DFT results

## a-Ga-Zn-O (cation ratio Ga:Zn = 1:5), O atom (neighbours Zn at 1.91 Å (which has 3 O), Zn at 1.93 Å (3 O), Zn at 2.01 Å (3 O), Zn at 2.03 Å (4 O); 2.99 Å from the defect) at an O vacancy (charge +1; the missing O was bonded to 5 Zn; nearest metals Zn at 2.2 Å, Zn at 2.2 Å, Zn at 2.3 Å, Zn at 2.4 Å and Zn at 2.7 Å)
LAK on r²SCAN geometries results
remark: not checked against measurements; a learned potential made the glass; it may ionize in a larger cell; this form is never the stable one in HSE06
one-third of the trace of the ¹⁷O hyperfine tensor: -84.0 MHz
smallest-magnitude principal component of the oxygen-17 hyperfine interaction: -76.0 MHz
principal value of A(¹⁷O) with the second-largest magnitude: -76.0 MHz
largest-magnitude principal value of the ¹⁷O hyperfine tensor: -99.0 MHz

## melt-quenched amorphous InGaZnO₄ (quench rate 3 K/ps), Zn atom (bonded to 4 O; to 5 O without the defect; 2.46 Å from the defect) at an O vacancy holding two H (charge 0; as two H on metals; the missing O was bonded to 1 In, 1 Ga and 2 Zn; nearest metals Ga at 1.9 Å, Zn at 2.2 Å, In at 2.4 Å, Zn at 2.5 Å and Ga at 3.5 Å)
r²SCAN results
remark: not checked against measurements; a learned potential made the glass; with the core hole its sign may differ
initial-state zinc 1s core-electron binding energy minus its mean value in the film without defects: 0.17 eV
Zn 1s binding energy shift without final-state effects, relative to the same atom in the absence of the defect: 0.32 eV

## amorphous SiO₂ terminated with free OH groups at 1.4 per nm², etch step (*O)2SiF2 + Cl2(g) → (*O)SiClF2 + *OCl (Cl2 breaking the Si-O back bond; once the site has reacted with 1 HF), attack on the 1.59 Å bond of the Si with pre-reaction bonds to F (1.58, 1.58 Å) and O (1.59, 1.60 Å), in a cell of 1.45 nm²
r²SCAN+rVV10 results
remark: one patch of a glass that a learned potential made; one site of one small amorphous model; the surface is metastable, as it has a lower form; so low a frequency is only rough
lower bound on the magnitude of the TS imaginary frequency: 102 cm-1

## hydroxylated α-Al2O3(0001), with 15.3 bridging OH per nm², surface Al atom (bonded to 5 O; 1.4 Å below the adsorbate-free surface's top heavy atom) beside the adsorbed product of the step O-H* + MoCl5 → O-MoCl4* + HCl, coverage 0.73 per nm²
r²SCAN ΔSCF on r²SCAN+rVV10 geometries results
remark: its lab check passed, but had no case like this; the product may have lower forms
Al 2p3/2 binding energy shift relative to the substrate peak: 0.34 eV
initial-state contribution to the substrate-referenced aluminum 2p3/2 binding-energy shift: 0.19 eV
Al 2p3/2 XPS shift due to final-state effects, measured from the substrate's own peak: 0.15 eV

## bare Ru(101̄0) slab, reaction HfCl4 → HfCl3* + Cl*, supercell area 0.92 nm², p_gas = 10 Pa
transition-state theory on r²SCAN+rVV10 results
remark: this method missed its lab check on sticking probabilities; r2SCAN+rVV10's magnetism here may be an artefact
Arrhenius parameter Ea for the rate constant from the adsorbed state at 250 °C: 0.27 eV
base-10 logarithm of the Arrhenius A factor for reaction from the adsorbed precursor state in s⁻¹ at 250 °C: 12.8
log10 of the forward rate constant from the adsorbed state (s⁻¹) at 250 °C: 10.2
log10(k_rev/s⁻¹) at 250 °C: 11.5
log10(r_fwd / s⁻¹) per site at 250 °C, reverse reaction neglected: 4.1

## Mo(N(CH3)2) adsorbed on Mo(321)
optB88-vdW//rev-vdW-DF2 results
remark: the same calculation in rev-vdW-DF2 missed its lab check
E_form using solid Mo and CH₄, NH₃ and H₂ gases as references: 0.83 eV

## monoclinic hafnium oxide, complex of carbon substituting for oxygen and hydrogen in an interstitial position, charge -1, at a 4-fold site of O, C1 symmetry, local vibrational mode: the highest of 2, mainly a stretch of C-H
HSE06 at r²SCAN's lattice results
harmonic vibrational wavenumber: 2942 cm-1

## diamond cubic silicon (space group Fd3̄m), magnesium in an interstitial position, chemical potentials referenced to the elemental phases
HSE results
remark: a lower state may be missing; not checked against measurements
formation energy ΔEf with the Fermi level at the center of the bandgap: 1.97 eV
thermodynamically stable charge state at EF = E_VBM + Eg/2: 2 e
formation energy (charge +2, Fermi level at VBM): 0.82 eV
formation energy (charge +1, Fermi level at VBM): 1.60 eV